Computed values

1. transition state 2 for oxidative attack of aqueous H2O2 on the Ga-P bond of the GaP model cluster Ga(OH)2(H2O)-PH2, 6 further explicit waters, etchant at 1 mol/L, multistep oxidation; at this point: H transfer: ωB97M-V/SMD//B3LYP-D4 Ga(central)–P(leaving) Wiberg index 0.80, IAO-derived charge of the gallium center 1.13 e, IAO partial charge of the leaving phosphorus atom 0.06 e
2. TS1 structure for attack of HF on Ga(OH)2(H2O)-PH2 (a molecular model of GaP) leading to Ga–P cleavage in water, 3 further explicit waters, etchant at 1 mol/L, direct path with no adduct; at this point: H transfer: ωB97M-V/SMD//B3LYP-D4 Ga(central)–P(leaving) Wiberg index 0.77, IAO-derived charge of the gallium center 1.19 e, IAO partial charge of the leaving phosphorus atom 0.02 e